crystal & symmetry & method & conduction-band effective mass [m0] \\
\hline
yttrium gallium nitride (Y$_{2}$GaN$_{3}$) & Cm, no. 8 & DFT (PBEsol) & 0.27 \\